DFT results

- orthorhombic Hf4Nb2TiC7 in Imm2, #44, C-site Ge (GeC) (site 3 of 7), 1 in 14: PBEsol electronic DOS in a window of about ±0.4 eV centered on the Fermi energy 0.273 states/eV per atom
- tetragonal HfCrPt6 in P4/mmm, #123: HSE12s electronic DOS in a window of about ±0.4 eV centered on the Fermi energy 0.407 states/eV per atom, electron spin polarization in an energy window around E_F -19.61 %, largest local magnetic moment (spin contribution) 3.579 μB
- Sc3Co2Zn3 in P31m, Al substituting for Zn, 1 in 9: r²SCAN+SOC electronic DOS in a window of about ±0.4 eV centered on the Fermi energy 0.784 states/eV per atom
- NiAs-type PtSn in P6_3/mmc, #194, Pt-site Ir (IrPt), 1 in 16: r²SCAN+rVV10 (remark: doubtful) electronic DOS in a window of about ±0.4 eV centered on the Fermi energy 0.317 states/eV per atom
- tetragonal LaPd4Ge2 in P4_2/mnm, #136, Ge-site Sn (SnGe), 1 in 8: PBEsol electronic DOS in a window of about ±0.4 eV centered on the Fermi energy 0.545 states/eV per atom
- cubic Ti3Ni in Pm-3n, #223: HSE06 electronic DOS in a window of about ±0.4 eV centered on the Fermi energy 0.845 states/eV per atom
- 1T-TiTe2 in P-3m1, Bi substituting for Te, 1 in 18: r²SCAN+rVV10 electronic DOS in a window of about ±0.4 eV centered on the Fermi energy 0.465 states/eV per atom
- cubic Nb3In in Pm-3n, #223, In-site Pd (PdIn), 1 in 8: r2SCAN electronic DOS in a window of about ±0.4 eV centered on the Fermi energy 1.183 states/eV per atom
- Ta8CrMo11C8N12 in P3m1: MS2 electronic DOS in a window of about ±0.4 eV centered on the Fermi energy 0.245 states/eV per atom
- tetragonal Cu6InO8 in I4/mmm, #139, O-site P (PO), 1 in 16: PBEsol electronic DOS in a window of about ±0.4 eV centered on the Fermi energy 0.410 states/eV per atom
- Sc6Ir5Pt in Cmmm: PBEsol electronic DOS in a window of about ±0.4 eV centered on the Fermi energy 0.337 states/eV per atom, Voigt–Reuss–Hill shear modulus 74.87 GPa, aggregate Young's modulus Y (VRH) 196.9 GPa, Hill-averaged Poisson ratio 0.315, speed of sound (longitudinal, polycrystalline) 4.800 km/s, aggregate shear-wave velocity V_S 2.493 km/s
- rhombohedral LaYP2 in R-3m, #166, P-site Se (SeP), 12.5% Se: r2SCAN electronic DOS in a window of about ±0.4 eV centered on the Fermi energy 0.156 states/eV per atom
- Mg15Si in P-6m2, neutral Mg vacancy (site 2 of 5), 48-atom cell: optB88-vdW electronic DOS in a window of about ±0.4 eV centered on the Fermi energy 0.407 states/eV per atom
- cubic V3Al in Pm-3n, #223: r²SCAN+rVV10 electronic DOS in a window of about ±0.4 eV centered on the Fermi energy 1.211 states/eV per atom, electron spin polarization in an energy window around E_F -12.81 %, largest local magnetic moment (spin contribution) 0.441 μB
- rhombohedral MgCrO3 in R-3, #148, Cr-site Ga (GaCr), 1 in 8: r2SCAN electronic DOS in a window of about ±0.4 eV centered on the Fermi energy 0.257 states/eV per atom, electron spin polarization in an energy window around E_F 100 %, net spin magnetisation per cell 13 μB, largest local magnetic moment (spin contribution) 1.723 μB
- tetragonal SrAu2Ga2 in P4/nmm, #129, neutral Ga vacancy defect (VGa) (5-fold site), 30-atom cell: PBEsol electronic DOS in a window of about ±0.4 eV centered on the Fermi energy 0.448 states/eV per atom
- tetragonal Nb4O5 in P4_2/nmc, #137: r²SCAN+SOC electronic DOS in a window of about ±0.4 eV centered on the Fermi energy 0.294 states/eV per atom
- tetragonal Pt5NiP in P4/mmm, #123: rev-vdW-DF2 (remark: not the ground state; doubtful) electronic DOS in a window of about ±0.4 eV centered on the Fermi energy 1.173 states/eV per atom
- TiNb2V3N6 in P1, neutral N vacancy (site 4 of 6), 36-atom cell: HSE06 electronic DOS in a window of about ±0.4 eV centered on the Fermi energy 0.377 states/eV per atom
- Pt2SSe2Te in Cm, Sb substituting for Te (site 2 of 2), 16.7% Sb: r²SCAN+D3(BJ) electronic DOS in a window of about ±0.4 eV centered on the Fermi energy 0.188 states/eV per atom
- B11 TiAu in P4/nmm, Cu substituting for Ti, 1 in 16: vdW-DF-C09 electronic DOS in a window of about ±0.4 eV centered on the Fermi energy 0.710 states/eV per atom
- BaAg2GaGe in P4/nmm, neutral Ba vacancy, 30-atom cell: PBEsol electronic DOS in a window of about ±0.4 eV centered on the Fermi energy 0.542 states/eV per atom
- monoclinic PtCu5 in C2/m, #12: PBEsol electronic DOS in a window of about ±0.4 eV centered on the Fermi energy 0.358 states/eV per atom
- HfTiN2 in R3m, neutral B interstitial, 28-atom cell: HSE03 electronic DOS in a window of about ±0.4 eV centered on the Fermi energy 0.308 states/eV per atom
- rhombohedral Nb2V3Fe in R-3m, #166, Fe-site Os (Os_Fe), 1 in 4: LDA electronic DOS in a window of about ±0.4 eV centered on the Fermi energy 1.052 states/eV per atom
- tetragonal Pd7GaAs2Te2 in I4/mmm, #139, Te-site I (ITe), 1 in 4: PBEsol electronic DOS in a window of about ±0.4 eV centered on the Fermi energy 0.341 states/eV per atom
- rhombohedral Ir3S8 in R-3, #148, S-site N (NS) (3-fold site), 1 in 24: PBEsol electronic DOS in a window of about ±0.4 eV centered on the Fermi energy 0.252 states/eV per atom
- tetragonal RuIr6Ni in P4/mmm, #123, neutral Ru antisite on the Ni site (RuNi), 32-atom cell: HSE06 electronic DOS in a window of about ±0.4 eV centered on the Fermi energy 0.733 states/eV per atom
- tetragonal Mg8Bi in I4/mmm, #139: HISS electronic DOS in a window of about ±0.4 eV centered on the Fermi energy 0.339 states/eV per atom
- orthorhombic CuAgP2Se2 in Pmc2_1, #26: PBEsol electronic DOS in a window of about ±0.4 eV centered on the Fermi energy 0.214 states/eV per atom, mixing energy relative to CuPSe and AgPSe in the Pnma structure 16.58 meV/atom
- monoclinic Cd5HgO6 in C2/m, #12, Cd-site Ga (GaCd) (site 2 of 3), 1 in 15: PBEsol electronic DOS in a window of about ±0.4 eV centered on the Fermi energy 0.039 states/eV per atom
- tetragonal Ti2VFe in P4/mmm, #123, vanadium-site Mn (Mn_V), 1 in 8: HSE06 electronic DOS in a window of about ±0.4 eV centered on the Fermi energy 0.519 states/eV per atom